DFT results

compound	space group	system	functional	remark	result	lab value
CuGa3As2Te2	P-4m2	-	r2SCAN+rVV10, harmonic	-	lowest wavenumber of the cell-doubling phonons calculated with r2SCAN (negative if imaginary) 35 cm⁻¹; largest vibrational wavenumber at the Brillouin-zone centre (r2SCAN, LO shift omitted) 261 cm⁻¹; lowest zone-center optical phonon frequency from r2SCAN (imaginary modes shown as negative) 50 cm⁻¹; r²SCAN mean phonon frequency 158 cm⁻¹; E_ZPE (r2SCAN) 29.4 meV atom⁻¹; r2SCAN first phonon gap ω_top/ω_bottom (no gap = 1) 1	-
Ca2N (dicalcium nitride)	R-3m, No. 166	-	r2SCAN	-	electrical resistivity of a square nanowire 8 nm wide at 300 K (r2SCAN, with any SOC correction) 26.1 μΩ·cm; τ_Drude (300 K, r2SCAN, SOC-corrected where applicable) 63.0 fs; Ziman resistivity ρe-ph at T = 77 K (r²SCAN plus SOC correction, if any) 0.86 μΩ·cm; r2SCAN plasma energy including any spin-orbit correction 2.82 eV; phonon-limited TCR at 300 K (r2SCAN, including any SOC correction) 0.411 % per K; ratio of the resistivity along the least conductive direction to that along the most conductive 21.07	-
2H-tungsten disulfide	P63/mmc, No. 194	-	HSE06	-	calculated bandgap 1.57 eV	band gap 1.35 eV (indirect)
Ca4SiO6	R-3c, No. 167	temperature: 300, mass of: Si, mass: 106.4	Boltzmann equation in r2SCAN, with Si's mass set to 106.4	-	share of κ_lat due to interband phonon tunnelling at 300 K (r2SCAN, Boltzmann equation, mass substitution on one element) 10.32 %; 4-phonon to total scattering rate ratio τ_4ph⁻¹/τ_tot⁻¹ for heat-carrying modes with one element's mass rescaled (phonon BTE, r2SCAN, 300 K) 4.3 %; mean free path above which phonons carry half of the heat at 300 K (Boltzmann transport equation, r²SCAN, altered mass for one element) 27.1 nm; κph,a (300 K, r2SCAN BTE, modified mass for one atomic species) 5.06 W/mK; κl,b (300 K, BTE, r2SCAN, mass substitution on one element) 5.06 W/mK; r²SCAN Boltzmann transport lattice thermal conductivity κ_lat along c at 300 K with an artificial mass for one element 6.15 W/mK	-
CsNdO2	P63/mmc	(0001) surface	r2SCAN	may be polar	surface energy σ 1.56 J m⁻²	-
(110)-oriented Mn2Co5SiB2 surface	P4/mbm, No. 127	-	r2SCAN	-	surface energy σ 2.49 J m⁻²	-
Li2SnSiS4	I-42m, No. 121	-	r2SCANh, of the electrons alone, at long wavelengths	-	double refraction 0.082; n 2.666	-
Y4AsSe3	I4/mmm, No. 139	-	G0W0 from r2SCAN	-	G0W0 electron lifetime at 2 eV 4.5 fs; mean free path for inelastic scattering of 2 eV electrons at the G0W0 level 2.4 nm; mean free path for inelastic scattering of 5 eV electrons at the G0W0 level 0.8 nm; G0W0 hole lifetime at 2 eV 4.1 fs	-
intermetallic PmCu3	P63/mmc, No. 194	-	r2SCAN	-	bulk modulus 86 GPa	-
Zr5Si3C	P63/mcm, No. 193	-	r2SCAN	-	average volume per atom 17.3 Å3/atom	-
RbAlO2 (rubidium aluminate)	Fd-3m, No. 227	-	r2SCAN	-	calculated density 3.71 g/cm3; energy above the lowest-energy combination of other phases 22 meV atom⁻¹; cohesive energy 5.27 eV/atom	-
CsAgTe3 (cesium silver telluride)	C2/c, No. 15	(11-2) slab	r2SCAN+rVV10	-	surface energy σ 0.34 J m⁻²	-